First-principles data

[rSCAN] BeCuP (P63mc, no. 186) (remark: doubtful: it includes the strain energy of another functional's geometry): formation enthalpy = -0.19 eV/atom
[PET-MAD-S 1.6+D3(BJ) (machine-learned potential)] NaHS (sodium sulfhydrate) (P21/m, no. 11) (remark: without LO-TO splitting): ω_max(Γ) = 2631 1/cm
[DFT (r2SCAN)] Ga2Te5 (digallium pentatelluride) (I4/m, no. 87), ε_biax = +2.4% in the (001) plane: lowest Γ-point phonon frequency excluding acoustic modes (imaginary reported as negative) = 70.02 1/cm, isotropic average of the lattice thermal conductivity tensor at 300 K = 2.370 W/mK, lattice thermal conductivity κ_⊥ (normal to c) at 300 K = 1.835 W/mK, κ_L,c(300 K) = 3.439 W/mK, average lattice thermal conductivity of the isotopically pure crystal at 300 K = 2.404 W/mK
[DFT (PBEsol)] Sc2AlGaN4 (R3m): effective mass of electrons = 0.37 m_0
[mBEEF] Pd7In (Fm-3m, no. 225) (remark: doubtful): density of states within about 0.2 eV of the Fermi energy = 1.299 states/eV per atom
[PET-OMAD-S (machine-learned potential)] K2HfCl4Br2 (I4/m, no. 87): bulk modulus B = 11 GPa
[DFT-LDA] Zr2GaN (R3m, no. 160) (remark: doubtful: it includes the strain energy of another functional's geometry): formation enthalpy = -1.38 eV/atom
[DFT (PBEsol)] Co4Al3Ge (P4/mmm, no. 123), ε_biax = -2% in the (001) plane: volume = 11.2 Å³/atom
[SevenNet-l3i5+D3(BJ) (machine-learned potential)] Sc4Se3SCl4 (Fmm2, no. 42), ε_biax = +1% in the (001) plane (remark: without LO-TO splitting): ω_max(Γ) = 309 1/cm
[PET-OMat-S+D3(BJ) (machine-learned potential)] Ba3CaSe4 (Cmmm): G_VRH = 23.67 GPa, E_VRH = 59.55 GPa, ν (Hill average) = 0.258, polycrystalline longitudinal elastic wave velocity v_l = 3.901 km/s, S-wave velocity of the polycrystalline material = 2.227 km/s, Debye temperature (elastic) = 228.8 K
[DFT (r2SCAN)] CoSi (cobalt monosilicide) (Pnma, no. 62), ε_biax = +1.2% in the (001) plane: d_max from Co to its first coordination shell = 2.353 Å, out-of-plane strain ε_⊥ for the (001) orientation = -0.935 %
[PET-OMAD-S (machine-learned potential)] TaV (P4/nmm, no. 129), superlattice with a 4 + 4 repeat: volume = 15.4 Å³/atom
[DFT-LDA] AgSrCO3F (P-6m2, no. 187) (remark: without LO-TO splitting): ω_max(Γ) = 1401 1/cm
[DFT (PBEsol)] TaCuAl (P-62m, no. 189): formation enthalpy = -0.10 eV/atom
[DFT (r2SCAN)] SrPtSe6 (P-1, no. 2) (remark: doubtful): average ε_∞ = 7.667, mean long-wavelength refractive index = 2.769
[r²SCAN-L] TaCr2S6 (C2/m, no. 12) (remark: doubtful: it includes the strain energy of another functional's geometry): formation enthalpy = -0.93 eV/atom
[DFT (r2SCAN)] Tl2GeS (I-42d): formation enthalpy = 0.01 eV/atom
[DFT (PBEsol)] HfNi2Cu (I-4m2, no. 119) (remark: without LO-TO splitting): ω_max(Γ) = 224 1/cm
[PET-OMat-S (machine-learned potential)] PdAuNi2Sn8 (I4/mmm, no. 139): G_VRH = 8.66 GPa, E_VRH = 24.96 GPa, maximum phonon frequency at Γ (simulation cell) = 152.1 1/cm, PdNiSn4–AuNiSn4 mixing energy (P4/mmm endmembers as reference) = 5.205 meV per atom, ν (Hill average) = 0.441, polycrystalline longitudinal elastic wave velocity v_l = 3.137 km/s
[DFT (PBEsol)] BaMn2Bi2 (P-3m1, no. 164) (remark: not the ground state): formation enthalpy = 0.08 eV/atom
[DFT (PBEsol)] ilmenite-type zinc metagermanate (R-3, no. 148): formation enthalpy = -1.65 eV/atom
[DFT (PBEsol)] BaCaLa2Rh (P4/mmm, no. 123): bulk modulus B = 33 GPa
[PET-MAD-S 1.6 (machine-learned potential)] AlSiP (R3m, no. 160): formation enthalpy = -0.43 eV/atom
[HSE12s] LaSn2Sb (P4/mmm, no. 123): density of states within about 0.2 eV of the Fermi energy = 0.497 states/eV per atom